PBE0-D3(BJ) run on gas-phase reaction RuF → Ru + F (remark: spin-orbit coupling is treated only roughly) finished: d(Ru-F) to the leaving ligand in the reactant = 1.903 Å, total Wiberg-Mayer bond order to the leaving ligand = 0.70, relaxed force constant of the bond that breaks = 284 N/m, QTAIM charge of the leaving ligand in the reactant = -0.67 e, D_e to unrelaxed fragments = 395 kJ mol⁻¹